Computed values

We ran DFT (PBEsol) on the (110) facet of γ-CuTi-type AgTi (t_film = 6.1 Å) and found that its electronic density of states near the Fermi level (within about 0.2 eV) is 1.253 states/eV per atom.

We ran DFT (PBEsol) on the (11-20) facet of Pb4Se5Sn [#166] (t_film = 4.3 Å) and found that its calculated smallest direct gap is 1.364 eV.

We ran DFT (PBEsol) on a neutral W-site vacancy in ditungsten boride [#140] (supercell size: 24 atoms, chemical potential limit: W-rich) and found that its formation energy is 2.85 eV.

We ran PET-MAD-S 1.6 (machine-learned potential) on rock-salt GaAs [Fm-3m] and found that its isotropic shear modulus μ (Hill approximation) is 35.39 GPa, its E_VRH is 92.79 GPa, its elastic modulus C11 is 166.2 GPa, its elastic modulus C12 is 39.68 GPa and its elastic modulus C44 is 23.49 GPa. Experiment gives GaAs (F-43m) a shear modulus of 46.6 GPa and a Young's modulus of 119 GPa (single crystal).

We ran optB88-vdW on the (010) facet of ordered AlP0.25As0.5Sb0.25 [#8] (t_film = 4.1 Å) and found that its calculated smallest direct gap is 2.127 eV.

We ran DFT (PBE) on the (11-20) facet of ordered Si0.5Sn0.5 [#166] (8.5 Å layer with hydrogen surface passivation) and found that its EA is 3.74 eV.

We ran DFT (PBE) on the (100) facet of Cu2MnSn [#40] (t_film = 4.3 Å) (remark: not the ground state; doubtful: it includes the strain energy of another functional's geometry) and found that its γ_surf is 0.98 J m⁻².

When the (110) facet of tungsten [#229] (t_film = 6.8 Å) is calculated with revPBE, the electronic density of states near the Fermi level (within about 0.2 eV) is 0.884 states/eV per atom.

When the (010) surface of Ga2AlAs3 [Imm2] (12.1 Å film) is calculated with MS2 (remark: doubtful: it includes the strain energy of another functional's geometry), the γ_surf is 0.71 J m⁻².

We ran PBE+D3(BJ) on a sheet of CoNiO4 [P2/m] (1 layer) and found that its electronic density of states near the Fermi level (within about 0.2 eV) is 0.428 states/eV per atom, its spin polarisation near the Fermi level is -96.54 % and its maximum spin magnetic moment on a single atom is 0.733 μ_B.

When AgCu2Sn [#187] is calculated with DFT-LDA, the volume is 16.9 Å³ per atom.

When a neutral O vacancy in rhombohedral LaAlO3 [R-3c] (40-atom cell) is calculated with DFT (PBEsol), the average outward relaxation of the first-neighbor shell around the defect is 0.003 angstrom and the maximum displacement of a host atom from its unrelaxed position is 0.095 angstrom.